La8RuAu2C in P-1
functional: r2SCAN meta-GGA
Drude plasma frequency: 1.81 eV
RMS Fermi velocity: 2.17 ×10⁵ m/s
figure of merit ρ_0λ: 35.1 ×10⁻¹⁶ Ω m²
lowest plasma frequency ω_p: 1.63 eV
largest principal value of ω_p: 2.00 eV
resistivity–mean free path product along the best axis: 29.3 ×10⁻¹⁶ Ω m²

Pr3Ni6Ga2 in Im-3m
functional: r2SCAN meta-GGA
Drude plasma frequency: 1.91 eV
RMS Fermi velocity: 1.83 ×10⁵ m/s
figure of merit ρ_0λ: 27.9 ×10⁻¹⁶ Ω m²
transport spin polarization P_t: 16 %

HoCo2Ge2 in I4/mmm
functional: r2SCAN meta-GGA
Drude plasma frequency: 3.54 eV
RMS Fermi velocity: 3.95 ×10⁵ m/s
figure of merit ρ_0λ: 16.3 ×10⁻¹⁶ Ω m²
lowest plasma frequency ω_p: 3.17 eV
largest principal value of ω_p: 4.20 eV
resistivity–mean free path product along the best axis: 12.4 ×10⁻¹⁶ Ω m²

Sr2PdAu3Bi4 in P-4m2
functional: r2SCAN+rVV10
Drude plasma frequency: 3.47 eV
RMS Fermi velocity: 6.14 ×10⁵ m/s
figure of merit ρ_0λ: 27.6 ×10⁻¹⁶ Ω m²
lowest plasma frequency ω_p: 2.37 eV
largest principal value of ω_p: 3.90 eV
resistivity–mean free path product along the best axis: 22.8 ×10⁻¹⁶ Ω m²

NiPd2 in C2/m
functional: r2SCAN meta-GGA
Drude plasma frequency: 5.48 eV
RMS Fermi velocity: 4.97 ×10⁵ m/s
figure of merit ρ_0λ: 10.2 ×10⁻¹⁶ Ω m²
lowest plasma frequency ω_p: 4.82 eV
largest principal value of ω_p: 6.39 eV
resistivity–mean free path product along the best axis: 7.12 ×10⁻¹⁶ Ω m²

LaScPt2Ga in I-4m2
functional: r2SCAN meta-GGA
Drude plasma frequency: 3.61 eV
RMS Fermi velocity: 3.59 ×10⁵ m/s
figure of merit ρ_0λ: 14.9 ×10⁻¹⁶ Ω m²
lowest plasma frequency ω_p: 2.35 eV
largest principal value of ω_p: 4.09 eV
resistivity–mean free path product along the best axis: 11.7 ×10⁻¹⁶ Ω m²

ScHf3Fe8 in R3m
functional: r2SCAN meta-GGA
Drude plasma frequency: 3.17 eV
RMS Fermi velocity: 3.31 ×10⁵ m/s
figure of merit ρ_0λ: 17.4 ×10⁻¹⁶ Ω m²
lowest plasma frequency ω_p: 3.07 eV
largest principal value of ω_p: 3.22 eV
resistivity–mean free path product along the best axis: 17.0 ×10⁻¹⁶ Ω m²

Ce2InS5 in Pbam
functional: r2SCAN meta-GGA
Drude plasma frequency: 0.59 eV
RMS Fermi velocity: 0.57 ×10⁵ m/s
figure of merit ρ_0λ: 88.7 ×10⁻¹⁶ Ω m²
lowest plasma frequency ω_p: 0.12 eV
largest principal value of ω_p: 1.00 eV
resistivity–mean free path product along the best axis: 31.2 ×10⁻¹⁶ Ω m²

Sc4MgRh3 in P4/mmm
functional: r2SCAN meta-GGA
Drude plasma frequency: 3.86 eV
RMS Fermi velocity: 3.71 ×10⁵ m/s
figure of merit ρ_0λ: 13.1 ×10⁻¹⁶ Ω m²
lowest plasma frequency ω_p: 3.70 eV
largest principal value of ω_p: 4.16 eV
resistivity–mean free path product along the best axis: 11.7 ×10⁻¹⁶ Ω m²

Y2Pt4GaGe3 in P-4m2
functional: r2SCAN meta-GGA
Drude plasma frequency: 4.65 eV
RMS Fermi velocity: 5.61 ×10⁵ m/s
figure of merit ρ_0λ: 13.4 ×10⁻¹⁶ Ω m²
lowest plasma frequency ω_p: 3.27 eV
largest principal value of ω_p: 5.21 eV
resistivity–mean free path product along the best axis: 10.6 ×10⁻¹⁶ Ω m²

Ag3SnTe4 in I-42m
functional: r2SCAN+rVV10
Drude plasma frequency: 2.76 eV
RMS Fermi velocity: 4.15 ×10⁵ m/s
figure of merit ρ_0λ: 29.7 ×10⁻¹⁶ Ω m²
lowest plasma frequency ω_p: 2.70 eV
largest principal value of ω_p: 2.79 eV
resistivity–mean free path product along the best axis: 28.9 ×10⁻¹⁶ Ω m²

Rh2Zn2Ga in P4/mbm
functional: r2SCAN meta-GGA
Drude plasma frequency: 4.75 eV
RMS Fermi velocity: 6.54 ×10⁵ m/s
figure of merit ρ_0λ: 15.6 ×10⁻¹⁶ Ω m²
lowest plasma frequency ω_p: 2.82 eV
largest principal value of ω_p: 7.19 eV
resistivity–mean free path product along the best axis: 7.18 ×10⁻¹⁶ Ω m²

C14 PrOs2
functional: r2SCAN meta-GGA
Drude plasma frequency: 3.81 eV
RMS Fermi velocity: 3.24 ×10⁵ m/s
figure of merit ρ_0λ: 11.8 ×10⁻¹⁶ Ω m²
lowest plasma frequency ω_p: 3.76 eV
largest principal value of ω_p: 3.84 eV
resistivity–mean free path product along the best axis: 11.4 ×10⁻¹⁶ Ω m²

La2Ni4GeAs3 in P-4m2
functional: r2SCAN meta-GGA
Drude plasma frequency: 3.67 eV
RMS Fermi velocity: 4.04 ×10⁵ m/s
figure of merit ρ_0λ: 15.7 ×10⁻¹⁶ Ω m²
lowest plasma frequency ω_p: 2.72 eV
largest principal value of ω_p: 4.06 eV
resistivity–mean free path product along the best axis: 12.9 ×10⁻¹⁶ Ω m²

Cu2MnAl Heusler alloy in Fm-3m
functional: r2SCAN meta-GGA
Drude plasma frequency: 7.24 eV
RMS Fermi velocity: 9.23 ×10⁵ m/s
figure of merit ρ_0λ: 9.29 ×10⁻¹⁶ Ω m²
transport spin polarization P_t: 55 %

Ca2MgPt3Al4 in P-4m2
functional: r2SCAN meta-GGA
Drude plasma frequency: 5.02 eV
RMS Fermi velocity: 6.17 ×10⁵ m/s
figure of merit ρ_0λ: 12.4 ×10⁻¹⁶ Ω m²
lowest plasma frequency ω_p: 3.26 eV
largest principal value of ω_p: 5.70 eV
resistivity–mean free path product along the best axis: 9.56 ×10⁻¹⁶ Ω m²

Sc4RhAl12 in Im-3m
functional: r2SCAN meta-GGA
Drude plasma frequency: 3.37 eV
RMS Fermi velocity: 5.31 ×10⁵ m/s
figure of merit ρ_0λ: 24.4 ×10⁻¹⁶ Ω m²

Hf2Ti4Sn3N3 in C2/c
functional: r2SCAN meta-GGA
Drude plasma frequency: 3.98 eV
RMS Fermi velocity: 4.05 ×10⁵ m/s
figure of merit ρ_0λ: 14.3 ×10⁻¹⁶ Ω m²
lowest plasma frequency ω_p: 2.30 eV
largest principal value of ω_p: 4.66 eV
resistivity–mean free path product along the best axis: 10.9 ×10⁻¹⁶ Ω m²

CuNiCo4Se8 in F-43m
functional: r2SCAN meta-GGA
Drude plasma frequency: 2.64 eV
RMS Fermi velocity: 2.93 ×10⁵ m/s
figure of merit ρ_0λ: 22.3 ×10⁻¹⁶ Ω m²

Mg4Pd2In5 in P2/m
functional: r2SCAN meta-GGA
Drude plasma frequency: 5.90 eV
RMS Fermi velocity: 9.10 ×10⁵ m/s
figure of merit ρ_0λ: 13.8 ×10⁻¹⁶ Ω m²
lowest plasma frequency ω_p: 4.96 eV
largest principal value of ω_p: 6.67 eV
resistivity–mean free path product along the best axis: 11.2 ×10⁻¹⁶ Ω m²

La8In3 in C2/m
functional: r2SCAN meta-GGA
Drude plasma frequency: 1.99 eV
RMS Fermi velocity: 2.23 ×10⁵ m/s
figure of merit ρ_0λ: 29.6 ×10⁻¹⁶ Ω m²
lowest plasma frequency ω_p: 1.68 eV
largest principal value of ω_p: 2.25 eV
resistivity–mean free path product along the best axis: 22.9 ×10⁻¹⁶ Ω m²

Sc3Au2Hg3 in P-62m
functional: r2SCAN meta-GGA
Drude plasma frequency: 4.78 eV
RMS Fermi velocity: 5.08 ×10⁵ m/s
figure of merit ρ_0λ: 11.7 ×10⁻¹⁶ Ω m²
lowest plasma frequency ω_p: 3.89 eV
largest principal value of ω_p: 6.18 eV
resistivity–mean free path product along the best axis: 6.99 ×10⁻¹⁶ Ω m²

Zr4Co3Ga16 in P4/mmm
functional: r2SCAN meta-GGA
Drude plasma frequency: 3.24 eV
RMS Fermi velocity: 4.28 ×10⁵ m/s
figure of merit ρ_0λ: 21.4 ×10⁻¹⁶ Ω m²
lowest plasma frequency ω_p: 2.33 eV
largest principal value of ω_p: 3.61 eV
resistivity–mean free path product along the best axis: 17.4 ×10⁻¹⁶ Ω m²

Fe2Rh6B in Fm-3m
functional: r2SCAN meta-GGA
Drude plasma frequency: 4.98 eV
RMS Fermi velocity: 4.61 ×10⁵ m/s
figure of merit ρ_0λ: 9.74 ×10⁻¹⁶ Ω m²
transport spin polarization P_t: 27 %

SrPd4In8 in I4/mmm
functional: r2SCAN meta-GGA
Drude plasma frequency: 4.53 eV
RMS Fermi velocity: 7.05 ×10⁵ m/s
figure of merit ρ_0λ: 18.0 ×10⁻¹⁶ Ω m²
lowest plasma frequency ω_p: 4.08 eV
largest principal value of ω_p: 4.73 eV
resistivity–mean free path product along the best axis: 16.8 ×10⁻¹⁶ Ω m²

La4Pt2Ga5 in P2/m
functional: r2SCAN meta-GGA
Drude plasma frequency: 3.58 eV
RMS Fermi velocity: 4.22 ×10⁵ m/s
figure of merit ρ_0λ: 17.1 ×10⁻¹⁶ Ω m²
lowest plasma frequency ω_p: 2.49 eV
largest principal value of ω_p: 4.67 eV
resistivity–mean free path product along the best axis: 10.6 ×10⁻¹⁶ Ω m²

MgNi2In in P63/mmc
functional: r2SCAN meta-GGA
Drude plasma frequency: 5.67 eV
RMS Fermi velocity: 5.49 ×10⁵ m/s
figure of merit ρ_0λ: 8.86 ×10⁻¹⁶ Ω m²
lowest plasma frequency ω_p: 5.18 eV
largest principal value of ω_p: 6.54 eV
resistivity–mean free path product along the best axis: 6.47 ×10⁻¹⁶ Ω m²

Sr2Pd4AgIn3 in P-4m2
functional: r2SCAN meta-GGA
Drude plasma frequency: 4.76 eV
RMS Fermi velocity: 6.55 ×10⁵ m/s
figure of merit ρ_0λ: 14.8 ×10⁻¹⁶ Ω m²
lowest plasma frequency ω_p: 3.75 eV
largest principal value of ω_p: 5.20 eV
resistivity–mean free path product along the best axis: 12.5 ×10⁻¹⁶ Ω m²

CsReCl6 in C2/c
functional: r2SCAN+rVV10
Drude plasma frequency: 0.80 eV
RMS Fermi velocity: 1.04 ×10⁵ m/s
figure of merit ρ_0λ: 85.4 ×10⁻¹⁶ Ω m²
lowest plasma frequency ω_p: 0.39 eV
largest principal value of ω_p: 0.97 eV
resistivity–mean free path product along the best axis: 56.5 ×10⁻¹⁶ Ω m²

LaCoGeSi in P21/m
functional: r2SCAN meta-GGA
Drude plasma frequency: 3.25 eV
RMS Fermi velocity: 4.15 ×10⁵ m/s
figure of merit ρ_0λ: 20.4 ×10⁻¹⁶ Ω m²
lowest plasma frequency ω_p: 2.64 eV
largest principal value of ω_p: 3.75 eV
resistivity–mean free path product along the best axis: 15.8 ×10⁻¹⁶ Ω m²

Y2CoNiSn4 in Pm
functional: r2SCAN meta-GGA
Drude plasma frequency: 1.78 eV
RMS Fermi velocity: 3.16 ×10⁵ m/s
figure of merit ρ_0λ: 55.7 ×10⁻¹⁶ Ω m²
lowest plasma frequency ω_p: 1.30 eV
largest principal value of ω_p: 2.06 eV
resistivity–mean free path product along the best axis: 46.3 ×10⁻¹⁶ Ω m²

La2Mg6Ag in C2/m
functional: r2SCAN meta-GGA
Drude plasma frequency: 2.82 eV
RMS Fermi velocity: 4.05 ×10⁵ m/s
figure of merit ρ_0λ: 27.6 ×10⁻¹⁶ Ω m²
lowest plasma frequency ω_p: 2.41 eV
largest principal value of ω_p: 3.19 eV
resistivity–mean free path product along the best axis: 22.9 ×10⁻¹⁶ Ω m²